DFT results

one-shot HSE06 on r2SCAN+rVV10 orbitals and geometries gives an unsupported (100) nanosheet comprising 6 cationic layers of antipolar Pbca-Hf₀.₅Zr₀.₅O₂ (indexing basis (a, b, c) = (10.0, 5.2, 5.1) Å, interleaved Hf and Zr planes, ε_∥ = -1.5% (biaxial), both faces bare) (remark: not checked against measurements; the k-mesh can miss a band edge) an ionisation energy on the higher-vacuum-level side of 8.26 eV, an ionization energy of the surface with the lower vacuum level of 7.95 eV, a χ (face with higher E_vac) of 3.04 eV, a depth of the conduction band minimum below the lower of the two surface vacuum levels of 2.72 eV and a theoretical electronic band gap (counting any surface states) of 5.22 eV.
HSE06 on r2SCAN+rVV10 geometries gives an M-phase (P21/c) HfO₂ (010) film with 6 layers of metal ions and vacuum on both sides (exchange of one O for 2 F on both faces, 2 per face per 26 Å² cell) (remark: not checked against measurements; the k-mesh can miss a band edge) a VBM depth below the mean vacuum level of the two faces of 10.02 eV, an electron affinity averaged over both surfaces of 4.17 eV and a theoretical electronic band gap (counting any surface states) of 5.85 eV.